Computed values

[r²SCAN+rVV10] CoRhO2(OH)2 in C2/m: B = 179 GPa, shear elastic modulus = 59 GPa, modulus of elasticity = 160 GPa
[r²SCAN] brannerite-type MgV2O6 in C2/m: B = 59 GPa, shear elastic modulus = 39 GPa, modulus of elasticity = 96 GPa
[r²SCAN+rVV10] tetragonal Rb2Si12Yb5 in P-4m2: B = 37 GPa, shear elastic modulus = 27 GPa, modulus of elasticity = 65 GPa
[r²SCAN] rock-salt NTi: B = 298 GPa, shear elastic modulus = 202 GPa, modulus of elasticity = 495 GPa; vs measured: bulk modulus = 270 GPa (polycrystal, 298 K), shear modulus = 173 GPa (Brillouin scattering), Young's modulus = 440 GPa
[r²SCAN] Heusler GeMnRh2: B = 209 GPa, shear elastic modulus = 65 GPa, modulus of elasticity = 178 GPa
[r²SCAN+rVV10] B1 CTh: B = 141 GPa, shear elastic modulus = 79 GPa, modulus of elasticity = 200 GPa; vs measured: bulk modulus = 125 GPa